Computed values

orthorhombic HgLi2SiS2Se2 (Fmm2, No. 42) by LDA (remark: doubtful) => hole conductivity effective mass (directional harmonic mean) 0.949 m₀
rhombohedral Ga2Al3As5 (R3m, No. 160) by optB88-vdW => hole conductivity effective mass (directional harmonic mean) 0.175 m₀
monoclinic TiLa2SnO6 (P2_1/c, No. 14) by r2SCAN => hole conductivity effective mass (directional harmonic mean) 0.609 m₀
rhombohedral CdMg2TeO6 (R3, No. 146) by r2SCAN (remark: doubtful) => hole conductivity effective mass (directional harmonic mean) 1.951 m₀
trigonal RbCs2Br3 (P-3m1, No. 164) by mBEEF => hole conductivity effective mass (directional harmonic mean) 1.906 m₀
LaLuV2O8 (I-4m2) by HISS (remark: doubtful) => hole conductivity effective mass (directional harmonic mean) 1.461 m₀
ScAsSe3 (P21/m) by GLLB-SC => hole conductivity effective mass (directional harmonic mean) 0.414 m₀
monoclinic LiInCaS3 (C2/m, No. 12) by r2SCAN (remark: doubtful: two programs disagree under PBEsol) => hole conductivity effective mass (directional harmonic mean) 0.921 m₀
orthorhombic TaSc2AsO8 (Cmmm, No. 65) by PBEsol => hole conductivity effective mass (directional harmonic mean) 2.113 m₀, isotropic shear modulus μ (Hill approximation) 100.9 GPa, Young's modulus (Voigt–Reuss–Hill average) 259.1 GPa, Poisson's ratio (Voigt–Reuss–Hill average) 0.284, vL (polycrystal) 7.541 km/s
rhombohedral RhAuO2 (R-3m, No. 166) by mBJ => hole conductivity effective mass (directional harmonic mean) 2.693 m₀
Cs3RbAu2P2 (Pm) by rev-vdW-DF2 => hole conductivity effective mass (directional harmonic mean) 0.999 m₀
Ca6ZrSe8 (Fm-3m) by r2SCAN+D3(BJ)-ATM => hole conductivity effective mass (directional harmonic mean) 0.533 m₀